According to DFT (r2SCAN), Y₂AgSe (Cmcm) has a rigidity modulus of 33 GPa and a Young's modulus of 86 GPa. According to HSE06 with spin-orbit coupling, RbKAgSeCl (Cmc2₁) has an energy gap E_g from the HSE06 hybrid functional with spin–orbit interaction of 1.39 eV, a HSE06 spin splitting at the valence band maximum of 0.000 meV, a HSE06 k-linear spin-splitting coefficient at the VBM of 0.10 eV Å, a Rashba character of the spin texture around the valence band maximum in HSE06 of 48 %, a fraction of the valence-band-edge spin texture along a single axis (HSE06) of 100 % and a HSE06-calculated overall uniaxial share of spin polarisation at the valence band edge of 100 %. According to hybrid DFT (HSE06), PdSe (P42/m) has a computed E_g^dir of 0.71 eV and a calculated density of 7.75 g cm⁻³. Experimentally, PdSe (P42/m) has a density of 7.8 g/cm³. At the r²SCAN+rVV10 level, NaTlTe2 (I-42d) shows an E_f of -0.47 eV/atom.